Calculated properties

According to DFT (r2SCAN), Al6N2P3As in Cm has an average distance from Al to the nearest atom of 2.028 angstrom.